First-principles data

[vdW-DF2] K2CdGeO4 in I-4, (100) slab, 14.7 Å film: electron affinity = 4.05 eV
[HSE06] indium selenide (In2Se5) in I4/m, (100) slab, 10.9 Å film: electron affinity = 4.40 eV
[r2SCAN] GaPbIO6 in P312, (11-20) slab, 7.8 Å film: electron affinity = 5.11 eV
[MS0] aluminum zirconium tantalum oxide (AlZrTaO6) in P42nm, (100) slab, 4.7 Å film: electron affinity = 3.72 eV